Calculated properties

1. anatase TiO2, Fe substitutional on Ti, +1 charge state, electron spin 3/2, approximately tetragonal (D_2d) center: PBEsol on HSE06 geometries (remark: a lower, rearranged state exists) N↑ − N↓ summed over all Fe atoms 2.28 electrons, N↑ − N↓ summed over all O atoms 0.66 electrons, N↑ − N↓ summed over all Ti atoms 0.07 electrons
2. GaN, complex of a Fe substitutional on Ga and a Ga vacancy, Q = -2, S = 3, ~C1: DD-PBE0 on HSE06 geometries N↑ − N↓ summed over all Fe atoms 4.01 electrons, N↑ − N↓ summed over all Ga atoms 0.11 electrons, N↑ − N↓ summed over all N atoms 1.88 electrons